Compound	Symmetry	Functional	Result
Sc11Zn4In9	Cmmm	r2SCAN	EFG Vzz (Zn) -0.93 ×10²¹ V/m²; ηQ(Zn) 0.70; Zn quadrupolar coupling constant CQ (absolute value) 2.76 MHz; highest pure quadrupole resonance frequency of zinc 0.766 MHz
K3Ce3UTe8	R-3m	r2SCAN+rVV10	EFG Vzz (K) -0.74 ×10²¹ V/m²; ηQ(K) 0.04; K quadrupolar coupling constant CQ (absolute value) 1.07 MHz; highest pure quadrupole resonance frequency of potassium 0.537 MHz
Ba4GeBr3	P2/c	r2SCAN+rVV10	EFG Vzz (Ge) 0.90 ×10²¹ V/m²; ηQ(Ge) 0.58; Ge quadrupolar coupling constant CQ (absolute value) 4.26 MHz; highest pure quadrupole resonance frequency of germanium 0.691 MHz
InScY2	Imm2	r2SCAN	EFG Vzz (Sc) 2.95 ×10²¹ V/m²; ηQ(Sc) 0.03; Sc quadrupolar coupling constant CQ (absolute value) 15.7 MHz; highest pure quadrupole resonance frequency of scandium 3.36 MHz; EFG Vzz (In) 2.08 ×10²¹ V/m²; ηQ(In) 0.99